* Ag3AsO4 (space group P-43n), +3% biaxial strain in the (001) plane, other dimensions held: LDA electronic density of states near the Fermi level (within about 0.4 eV) 0.305 states/eV per atom
* ZrPd8 (space group I4/mmm): r2SCAN+SOC electronic density of states near the Fermi level (within about 0.4 eV) 0.840 states/eV per atom
* Cr3Si-type Mo₃Si: r2SCAN electronic density of states near the Fermi level (within about 0.4 eV) 0.437 states/eV per atom
* CaCdCu4O6 (space group Pmm2), +1.5% biaxial strain in the (100) plane: r2SCAN electronic density of states near the Fermi level (within about 0.4 eV) 0.286 states/eV per atom, strain energy 1.831 meV atom⁻¹, average in-plane stress (tensile positive) 1.632 GPa
* intermetallic V₄Au₃ (space group P6/mmm, No. 191): WC electronic density of states near the Fermi level (within about 0.4 eV) 1.334 states/eV per atom
* intermetallic Cu₂ZnPd (space group Fm3̄m, No. 225): rev-vdW-DF2 electronic density of states near the Fermi level (within about 0.4 eV) 0.328 states/eV per atom, highest zone-center phonon frequency of the computed cell 214.0 1/cm
* Si11C (space group P3m1): r2SCAN+SOC electronic density of states near the Fermi level (within about 0.4 eV) 0.059 states/eV per atom
* intermetallic Lu₂ZnIn (space group I4/mmm, No. 139): BEEF-vdW electronic density of states near the Fermi level (within about 0.4 eV) 0.652 states/eV per atom
* intermetallic WPt₂Ni (space group P4/mmm, No. 123): PBEsol electronic density of states near the Fermi level (within about 0.4 eV) 1.301 states/eV per atom, spin polarisation of the electronic states near the Fermi level 4.15 %, highest zone-center phonon frequency of the computed cell 201.1 1/cm, highest spin moment of any atom 0.313 μB
* intermetallic Ta₄Pt (space group Fmmm, No. 69): rev-vdW-DF2 electronic density of states near the Fermi level (within about 0.4 eV) 0.999 states/eV per atom
* GeTe₂ (space group I4/mcm, No. 140): rMS-RPBEl (remark: doubtful) electronic density of states near the Fermi level (within about 0.4 eV) 0.337 states/eV per atom
* intermetallic TaRh (space group P4/mmm, No. 123): LDA electronic density of states near the Fermi level (within about 0.4 eV) 0.790 states/eV per atom
* Cu₂NiP₄PtSr₄ (space group Imm2, No. 44), +1% isotropic strain within the (001) plane: PBEsol (remark: doubtful) electronic density of states near the Fermi level (within about 0.4 eV) 0.327 states/eV per atom
* HfMoSi4C6 (space group Pmm2): SCAN electronic density of states near the Fermi level (within about 0.4 eV) 0.175 states/eV per atom
* intermetallic Sc₂HfIn₃ (space group P4/mmm, No. 123): HSE06 (remark: doubtful: the cells may be in different spin or electronic states, so their differences needn't come from the stated change) electronic density of states near the Fermi level (within about 0.4 eV) 0.616 states/eV per atom
* niobium selenide (Nb₂Se) (space group P4/nmm, No. 129): SCAN+rVV10 electronic density of states near the Fermi level (within about 0.4 eV) 0.550 states/eV per atom
* NbSe (space group P-6m2): r2SCAN electronic density of states near the Fermi level (within about 0.4 eV) 0.656 states/eV per atom, highest zone-center phonon frequency of the computed cell 267.2 1/cm
* intermetallic ScAlRu₂ (space group Fm3̄m, No. 225): LDA electronic density of states near the Fermi level (within about 0.4 eV) 0.893 states/eV per atom, G_Hill 78.47 GPa, polycrystalline Young's modulus (Hill) 207.7 GPa, highest zone-center phonon frequency of the computed cell 313.8 1/cm, formation energy referenced to the Pm3̄m phases of ScRu and AlRu 26.31 meV atom⁻¹, Poisson's ratio (Hill) 0.323
* lithium rhodium lead silicide (Li₄Rh₄PbSi₃) (space group I4mm, No. 107): r2SCAN+SOC electronic density of states near the Fermi level (within about 0.4 eV) 0.217 states/eV per atom
* intermetallic Ba₂Ag₆AlGa₃ (space group P6̄m2, No. 187): r2SCAN+SOC (remark: doubtful) electronic density of states near the Fermi level (within about 0.4 eV) 0.484 states/eV per atom
* YRhPb (space group P4/nmm): LDA electronic density of states near the Fermi level (within about 0.4 eV) 0.744 states/eV per atom
* platinum indium gallium germanide (Pt₄InGa₃Ge₄) (space group P4̄3m, No. 215): r2SCAN electronic density of states near the Fermi level (within about 0.4 eV) 0.299 states/eV per atom
* CaLaAl2Si2 (space group C2/m): r2SCAN+SOC electronic density of states near the Fermi level (within about 0.4 eV) 0.411 states/eV per atom
* intermetallic Pd₉InSn₂ (space group P3̄m1, No. 164): rev-vdW-DF2 electronic density of states near the Fermi level (within about 0.4 eV) 0.635 states/eV per atom